DFT results

Crystal & Space group & System & Theory & Remark & Result & experiment \\
\hline
intermetallic Ir$_2$Co$_4$AlGa$_5$ & I4/mmm & - & DFT-LDA & doubtful: it includes the strain energy of another functional's geometry & formation enthalpy -0.4 eV/atom & - \\
LaYO$_3$ (lanthanum yttrium oxide) & P-3m1 & at a pressure of 2.5 GPa & HSE06 hybrid DFT & - & calculated minimum direct band gap 5.512 eV & - \\
Rb4ZnAs2 & R-3m & - & PBE0 & - & calculated electronic band gap 1.9 eV & - \\
SrMo$_2$Si$_2$C & P4/mmm & - & PET-OMAD-S (machine-learned potential) & - & lowest Γ-point phonon frequency excluding acoustic modes (imaginary reported as negative) 145.3 cm^-1 & - \\
Ta2Hf2MoP5 & P-6m2 & on the lattice of Ta2Nb2MoP5 & DFT (PBEsol) & - & N(E) within ~0.2 eV of E$_F$ 0.563 states/eV per atom & - \\
intermetallic CuInSn & R-3m & - & r²SCAN+D3(BJ)-ATM & - & calculated electronic band gap 0.0 eV & - \\
SiC$_2$N$_4$ & Pn-3m & at a pressure of 3 GPa & DFT (PBEsol) & - & total (electronic + ionic) dielectric constant 5 & - \\
CSi3 & P2/m & - & HISS & - & calculated electronic band gap 0.0 eV & - \\
CsLiZnS2 & I-4m2 & - & HSE06 hybrid DFT & - & calculated electronic band gap 3.8 eV & - \\
intermetallic Ta$_2$Pb & Cmcm & - & r2SCAN meta-GGA & - & N(E) within ~0.2 eV of E$_F$ 0.467 states/eV per atom & - \\
Ta3C2S & P63/mmc & - & MACE-MPA-0 (machine-learned potential) & - & compression modulus 270 GPa & - \\
MgFeF6 & R-3 & +0.8% biaxial strain in the (0001) plane & r2SCAN meta-GGA & - & largest local spin magnetic moment μ$_{spin}$ 3.391 Bohr magnetons & - \\
LaPdMnGe$_2$ (lanthanum palladium manganese germanide) & I-4m2 & +1% equibiaxial strain in (110) & r²SCAN+rVV10 & - & V/N 20 A^3/atom & - \\
SrGeP$_2$O$_8$ & C2/m & - & r2SCAN meta-GGA & - & min. Ge–1NN distance 1.827 angstrom; maximum distance from Ge to its first-shell neighbors 1.893 angstrom & - \\
LiHf$_4$InC$_2$ (lithium hafnium indium carbide) & P-6m2 & - & r2SCAN meta-GGA & - & phonon-limited basal-plane resistivity at 300 K 20.30 μΩ-cm; phonon contribution to the c-axis resistivity at 300 K 116.2 μΩ-cm; λ 0.302; electronic mean free path ℓ at 300 K 7.071 nm & - \\
Gd$_2$AsN & P4/mmm & - & HSE06 hybrid DFT & - & N(E) within ~0.2 eV of E$_F$ 0.032 states/eV per atom; spin polarisation of the electronic states near the Fermi level 89.28 %; largest local spin magnetic moment μ$_{spin}$ 7.047 Bohr magnetons & - \\
MgAu4Sn & F-43m & - & DFT-LDA & - & formation enthalpy -0.2 eV/atom & - \\
Sr2AlGeP & P21/m & - & DFT (PBEsol) & - & lowest Γ-point phonon frequency excluding acoustic modes (imaginary reported as negative) 39.38 cm^-1 & - \\
Pb$_3$ZnSTe$_2$Se & Pm & +2.4% uniaxial strain parallel to [001] & DFT (PBEsol) & - & V/N 30 A^3/atom & - \\
ZnHg$_3$S$_4$ (zinc mercury sulfide) & Amm2 & - & DFT-LDA & - & V/N 23 A^3/atom & - \\
intermetallic MgTaNi$_2$ & P4/mmm & - & TPSS & - & V/N 15 A^3/atom & - \\
intermetallic Mo$_6$RuCo & Pm-3 & - & optB86b-vdW & - & N(E) within ~0.2 eV of E$_F$ 1.307 states/eV per atom; spin polarisation of the electronic states near the Fermi level -1.03 %; largest local spin magnetic moment μ$_{spin}$ 0.773 Bohr magnetons & - \\
BaSrCrTaO6 & F-43m & at 6 GPa & r2SCAN meta-GGA & not the ground state & lowest Γ-point phonon frequency excluding acoustic modes (imaginary reported as negative) 83.81 cm^-1 & - \\
AuIrS$_2$ (gold iridium sulfide) & R-3m & - & HSE06 hybrid DFT & - & calculated electronic band gap 2.1 eV & - \\
AgAlSe2 & P3m1 & +1.5% uniaxial strain along [1-100], other dimensions held & DD-RSH-CAM & - & calculated electronic band gap 1.9 eV & unstrained AgAlSe2 (chalcopyrite, I-42d): band gap = 2.55 eV \\
Ga$_2$PSb & R3m & -2.4% equibiaxial strain in (0001) & revPBE0+SOC & - & calculated minimum direct band gap 0.744 eV; strain-induced change in total energy 13.76 meV/atom; average in-plane stress (σ$_{xx}$ + σ$_{yy}$)/2 (tensile > 0) -3.876 GPa & - \\
Ti$_4$ZrN$_4$ (titanium zirconium nitride) & I4/m & - & DFT (PBEsol) & - & V/N 11 A^3/atom & - \\
Y$_2$SiBr$_2$ & R-3m & - & rVV10 & - & Voigt–Reuss–Hill shear modulus 17.05 GPa; Young's modulus (Voigt–Reuss–Hill average) 43.11 GPa; elastic stiffness constant C$_{11}$ 73.11 GPa; elastic stiffness constant C$_{12}$ 20.94 GPa; elastic stiffness constant C$_{13}$ 15.18 GPa; elastic stiffness constant C$_{33}$ 39.23 GPa & - \\
LaIn & Cmcm & - & SG4 & - & V/N 32 A^3/atom & - \\
KAgMgSeS & P-1 & - & r2SCAN meta-GGA & - & conduction-band effective mass 0.44 m₀ & - \\
Ga$_3$AlPSb$_3$ & R3m & - & rev-vdW-DF2 & doubtful: it includes the strain energy of another functional's geometry & formation enthalpy -0.2 eV/atom & - \\
rock-salt GaP & - & - & MS2 & - & N(E) within ~0.2 eV of E$_F$ 0.523 states/eV per atom; mean Fermi speed 8.035 10⁵ m/s & - \\